First-principles data

Calculations on Rh3P3I5Cl (space group P31m) with DFT (LDA) yield a shear modulus (Hill average) of 19.23 GPa, a Young's modulus (Hill average) of 50.49 GPa, a highest zone-centre vibration of the computed cell of 452.9 cm⁻¹, an energy of mixing from RhPCl2 and RhPI2 in the P3m1 structure of 15.01 meV/atom and a Poisson's ratio (Hill average) of 0.313.
Calculations on Cs2NaCdF6 (cesium sodium cadmium fluoride) (space group Fm-3m) (+3.6% biaxial strain in the (001) plane) with PET-MAD-S 1.6 (machine-learned potential) yield a lowest optical phonon at the zone centre (negative if imaginary) of 63.42 cm⁻¹.
Calculations on the Ti-Pt-Zn compound Ti3PtZn2 (space group P-3m1) with hybrid DFT (HSE06) yield a computed band gap of 0.0 eV.
Calculations on Al2Ga3N4P (space group Cm) (-1% biaxial strain in the (010) plane) with PET-OMat-S (machine-learned potential) (remark: without LO-TO splitting) yield a highest zone-center phonon of 676 cm-1.
Calculations on Ta4CoSi (tantalum cobalt silicide) (space group I422) (+0.8% uniaxial strain along [110]) with PET-OMat-S (machine-learned potential) yield a lowest optical phonon at the zone centre (negative if imaginary) of 71.72 cm⁻¹.
Calculations on calcium scandate (CaSc2O4) (space group Cmcm) with DFT (LDA) (remark: doubtful: it includes the strain energy of another functional's geometry) yield a formation energy of -3.8 eV/atom.
With MACE-MPA-0 (machine-learned potential), we obtain for the Y-Ru-Co compound Y2RuCo3 (space group R-3m) (on the lattice of Sc2RuCo3) a lowest optical phonon at the zone centre (negative if imaginary) of 110.0 cm⁻¹.
Calculations on Zr2Sb (zirconium antimonide) (space group I4/mmm) with optPBE-vdW yield a computed band gap of 0.0 eV.